r2SCAN gives heavily doped AlP (F-43m) with 3.12% substitution of P by O ([O] = 7.6×10²⁰ cm⁻³) (periodic array of neutral dopants, at the undoped r2SCAN lattice, a competing form, site symmetry -43m) (remark: not checked against measurements) a ΔE relative to the most stable form with 3m site symmetry of 0.43 eV, an average bond length around O of 2.107 Å, a magnitude of the O off-centring from the lattice site of 0.00 Å and a mag. moment/dopant of 0.74 μB.
r2SCAN predicts that N-doped Si (Fd-3m, 2.3×10²⁰ cm⁻³, 0.463 at.% substitutional N) (periodic array of neutral dopants, at the undoped r2SCAN lattice, a competing form, site symmetry -43m) (remark: not checked against measurements) has a ΔE relative to the most stable form with 3m site symmetry of 0.25 eV, an average bond length around N of 2.032 Å and a magnitude of the N off-centring from the lattice site of 0.00 Å.
r2SCAN gives carbon-doped cubic BN (space group F-43m), 3.12% B-site substitution, 2.7×10²¹ cm⁻³ (periodic array of neutral dopants, at the undoped r2SCAN lattice, a competing form, site symmetry -43m) (remark: not checked against measurements) a ΔE relative to the most stable form with 3m site symmetry of 0.44 eV, an average bond length around C of 1.511 Å and a magnitude of the C off-centring from the lattice site of 0.00 Å.